Calculated properties

Q: What does PBEsol give for Hg₃S₂Se (space group P4̄m2) (ordered, space group P4̄m2, 44% unlike pairs)?
A: The energy measured from that of the P4̄m2 ordering with an unlike-pair fraction of 22% is 0.675 meV atom⁻¹.

Task: estimate the PBE0-1/3 result for Ga₂Al₄P₃Sb₃ (space group Pmm2) (remark: doubtful: it includes the strain energy of another functional's geometry).
Answer: energy measured from that of the P4̄m2 ordering with an unlike-pair fraction of 22% 0.302 meV atom⁻¹